Calculated properties

zinc-blende AlAs (space group F-43m), C on Al's site, charge -1, no free-carrier scattering, 1e20 defects/cm³ by PBEsol (partly with r2SCAN force constants) + T-matrix and Boltzmann transport (remark: the same calculation in r2SCAN missed its lab check on dopants that give free carriers; from a small supercell, whose images affect the defect strongly) -> average defect scattering rate of 0.5 THz phonons from mass contrast alone 0.00078 ns⁻¹, average defect scattering rate of 1 THz phonons from mass contrast alone 0.014 ns⁻¹, average defect scattering rate of 1.5 THz phonons from mass contrast alone 0.088 ns⁻¹, average defect scattering rate of 2 THz phonons from mass contrast alone 0.47 ns⁻¹, average defect scattering rate of 3 THz phonons from mass contrast alone 3.9 ns⁻¹, average defect scattering rate of 4 THz phonons from mass contrast alone 4.8 ns⁻¹
wurtzite InN, As_{In}, [defect] = 1×10²⁰ cm⁻³, q = +2, ignoring scattering from mobile carriers by PBEsol (partly with r2SCAN force constants) + T-matrix and Boltzmann transport (remark: the same calculation in r2SCAN missed its lab check on dopants that give free carriers; the host's gap nearly or wholly closes in this functional) -> average defect scattering rate of 0.5 THz phonons from mass contrast alone 0.0026 ns⁻¹, average defect scattering rate of 1 THz phonons from mass contrast alone 0.041 ns⁻¹, average defect scattering rate of 1.5 THz phonons from mass contrast alone 0.21 ns⁻¹, average defect scattering rate of 2 THz phonons from mass contrast alone 0.74 ns⁻¹, average defect scattering rate of 3 THz phonons from mass contrast alone 7.8 ns⁻¹, average defect scattering rate of 4 THz phonons from mass contrast alone 17 ns⁻¹